Calculations on F_ad on TiAl(110) (γ phase, Al-terminated) with optB88-vdW//rev-vdW-DF2 (remark: the same calculation in rev-vdW-DF2 missed its lab check on binding energies) yield a harmonic free energy of adsorption at 10 Pa (200 °C) of -4.35 eV, a harmonic free energy of adsorption at 10 Pa (300 °C) of -4.15 eV and a harmonic free energy of adsorption at 10 Pa (400 °C) of -3.94 eV. Calculations on an O atom (neighbours Ga at 1.84 Å (which has 4 O), Zn at 1.91 Å (4 O), Zn at 1.91 Å (4 O); 3.47 Å from the defect) at an O vacancy holding one H (charge -1; as H on metal; the missing O was bonded to 2 Ga and 1 Zn; nearest metals In at 2.0 Å, In at 2.1 Å, In at 2.4 Å, Ga at 2.8 Å and Ga at 3.5 Å) in a-InGaZnO4 with LAK ΔSCF on r²SCAN geometries (remark: not checked against measurements; a learned potential made the glass; it may ionize in a larger cell; metals trap two of the electrons, and in HSE06 such forms are almost never as stable as charge +1; without the cell's charged background, about 0.2 eV higher per unit of positive charge) yield a core-level O 1s binding-energy shift (relative to its element's mean in the defect-free film) of -0.48 eV.